First-principles data

| Crystal | Space group | Case | Functional | Calculated E_g [eV] | lab value |
|---|---|---|---|---|---|
| germanium disulphide (GeS₂) | No. 137 | +1.2% shear strain between [100] and [001] | DD-RSH-CAM | 2.77 | unstrained GeS2 (phase not stated): band gap 3.4 eV |
| ZrSn3S6Se2 | C2/m | - | evGW0@r2SCAN | 1.25 | - |
| Al2Ga3P3Se3 | Pm | - | r²SCAN | 1.33 | - |
| HfSn2S4Se2 | Cm | -2.4% biaxial strain in the (001) plane | HSE06+D3(BJ) | 1.06 | - |
| calcium trisulfide (CaS₃) | No. 41 | - | DFT-LDA | 0.59 | - |
| Y₂ZnC | No. 194 | - | GGA-PBEsol | 0.00 | - |
| HfCu₂Al | No. 194 | on the lattice of TiCu2Al | r2SCAN-L | 0.00 | - |
| alpha-KrF2 | I4/mmm | at 4 GPa | HISS | 6.04 | - |
| copper cyanide (CuCN) | No. 160 | on the lattice of AgCN | revM06 | 6.55 | - |
| Ag₃NbS₂TeSe | No. 8 | -1% biaxial strain in the (001) plane | HSE | 2.09 | - |
| Hg₃Cd₂Se₅ | No. 160 | on the lattice of Hg3Zn2Se5 | HSE | 0.46 | - |
| CaBeZn₂O₄ | No. 121 | - | PBE0 | 4.64 | - |
| SrCdIn | C2/m | - | DFT-LDA | 0.00 | - |
| InAl₂P₂As | No. 119 | - | HSE | 2.20 | - |
| K4AuBr2Cl | P2/m | on the lattice of Rb4AuBr2Cl | RS-DDH | 5.26 | - |
| ZrSnSSe3 | P3m1 | at 2 GPa | r2SCAN+D3(BJ)-ATM | 0.65 | - |